First-principles data

InGaZnO4 (amorphous), reaction Ga-O + HF → Ga-F + H-O of one molecule with one Ga-O bond, at one 1.84 Å bond picked as typical, with the attacked Ga bonded to 4 O, and the leaving O to 2 Ga and 2 In at angles of 104°, 121° and 135° to the bond, before the molecule comes; r2SCAN+rVV10 (remark: a learned potential made the glass); Bader charge of the attacked Ga: 1.89 e; Bader charge of the leaving O: -1.31 e
amorphous Ga2O3, reaction Ga-O + H2O → Ga-OH + H-O of one molecule with one Ga-O bond, at one 1.82 Å bond picked as typical, with the attacked Ga bonded to 4 O, and the leaving O to 3 Ga at angles of 119° and 133° to the bond, at the transition state; r2SCAN+rVV10 (remark: a learned potential made the glass; other bonds change too; the attacked bond doesn't fully break); Bader charge of the attacked Ga: 1.97 e; Bader charge of the leaving O: -1.33 e; Bader charge of the molecule's O: -1.32 e; Bader charge of the transferred H: 0.62 e